DFT results

crystal	symmetry	theory	volume per atom [Å3/atom]
HfZrSn2S8	C2/m	PBEsol	23